{"formula": "beta-Si3N4", "case": "As_{Si}, charge -3, As relaxed off the site, like an interstitial beside a vacancy, no free-carrier scattering, averaged over directions", "xc": "HSE06 (partly with r²SCAN force constants) + T-matrix and Boltzmann transport", "remark": "the same calculation in r2SCAN missed its lab check on dopants that give free carriers; the defect's scattering is probably a little low; rough, as it's largely extrapolated to long waves; this method makes the pure crystal's conductivity far too high", "lattice part of the thermal conductivity at 300 K with 1 × 10²¹ defects per cm³ [W m⁻¹ K⁻¹]": 23.3}